First-principles data

CuCdAlS3 (Cm), -2% biaxial strain in the (001) plane by PBEsol → atomic volume 19.7 Å^3/atom
cubic KF (potassium fluoride) (Fm-3m, cubic), -1.6% biaxial strain in the (111) plane by SCAN → energy relative to the unstrained structure 1.907 meV atom⁻¹, mean in-plane stress σ∥ (positive = tensile) -0.876 GPa
orthorhombic Ti3NbN4 (Pmm2, orthorhombic) by SevenNet-0 (machine-learned potential) → atomic volume 10.2 Å^3/atom
monoclinic ordered Cs0.75Rb0.25PbI3 (Pm, monoclinic) by PBEsol → hole effective mass (harmonic mean over directions) 0.787 m₀, Voigt–Reuss–Hill shear modulus 6.38 GPa, VRH-averaged elastic modulus E 16.52 GPa, largest normal-mode wavenumber at the simulation cell's Brillouin-zone center 116.5 1/cm, enthalpy of mixing ΔH_mix from the Pnma end members CsPbI3 and RbPbI3 -0.128 meV atom⁻¹, VRH Poisson's ratio 0.293
tetragonal MnRh2Al3 (P4/mmm, tetragonal) by MACE-MPA-0 (machine-learned potential) → bulk elastic modulus 137 GPa
rhombohedral SrRhCl6 (R-3m, rhombohedral) by MS0 → magnetic moment 0.12 μ_B/atom
monoclinic CaMg7SeSTe6 (Pm, monoclinic) by TASK → hole effective mass (harmonic mean over directions) 1.486 m₀
ZrMnAu4 (C2/m) by r2SCAN+rVV10 → atomic volume 17.6 Å^3/atom
tetragonal KF2 (I4/mmm, tetragonal) by PET-OMat-S (machine-learned potential) (remark: without LO-TO splitting) → top zone-centre optical mode 441 1/cm
tetragonal YSnSb2 (P4/mmm, tetragonal) by HSE06 → average DOS within approximately ±0.4 eV of the Fermi level 0.403 states/eV per atom
tetragonal WRh2Al3 (P4/mmm, tetragonal) by PET-MAD-S 1.6 (machine-learned potential) → E_f -0.74 eV/atom
rhombohedral Mo2TaVC4 (R-3m, rhombohedral) by PBEsol → E_f -0.26 eV/atom
MgSc2Cu (P4/mmm) by LDA → computed band-gap energy 0.00 eV
LuSbO4 (C2/c) by BEEF-vdW → atomic volume 12.5 Å^3/atom
WMoPt2 (I4/mmm) by vdW-DF-cx → atomic volume 15.1 Å^3/atom
NaHf2N3 (P-3m1), +1% biaxial strain in the (0001) plane by r²SCAN → energy relative to the unstrained structure 3.828 meV atom⁻¹, mean in-plane stress σ∥ (positive = tensile) 4.792 GPa